Calculations on interstitial Zr in monoclinic ZrO2 (P21/c) (charge -1, spin 1/2, about C1 symmetry, nucleus: Zr with 7 O at 2.04 to 2.34 Å, 4.19 Å from the atom with the most spin) with DFT-HSE06 (remark: hardly checked against measurements for such a metal; much of the isotropic part may be the PAW potential's error; the isotropic part is numerically unsure by about 3 MHz; the orbital term is left out, and may be large; the isotropic part lacks core polarization) yield a principal ⁹¹Zr hyperfine value (smallest in size) of -6.21 MHz, a principal ⁹¹Zr hyperfine value (middle in size) of -9.55 MHz and a principal ⁹¹Zr hyperfine value (largest in size) of -12.8 MHz.